Computed values

AM05 predicts that CaMg2Hg2 (space group I4/mmm) has an average volume per atom of 24.5 Å3/atom.

HSE06 predicts that monoclinic Ag2CO3 (+1.5% biaxial strain in the (010) plane) (remark: without LO-TO splitting) has a highest Γ-point phonon frequency of 1558 cm⁻¹.

PBEsol gives La3AlS (space group Pm-3m) (on the lattice of La3ScS) (remark: without LO-TO splitting) a highest Γ-point phonon frequency of 352 cm⁻¹.

SevenNet-l3i5 (machine-learned potential) predicts that V5Pd (space group Cmmm) (-0.75% uniaxial strain along [001]) has an average volume per atom of 13.8 Å3/atom.